Formula  System  Theory  Remark  ΔBE(Al 2p3/2) vs. the substrate peak [eV]  Al 2p3/2 core-level shift excluding final-state screening, relative to the same line of the substrate [eV]  Screening component of the substrate-referenced aluminum 2p3/2 binding-energy shift [eV]
clean α-Al₂O₃(0001) slab  surface Al atom (bonded to 3 O, and to Cl of the adsorbate; 0.5 Å above the adsorbate-free surface's top heavy atom) beside reacted SiCl4 (split into Cl3Si (on Al and O) and Cl (on Al)), 0.73 nm⁻² coverage  r2SCAN ΔSCF on r2SCAN+rVV10 geometries  its lab check passed, but had no case like this; other products may be lower  -0.85  -1.15  0.30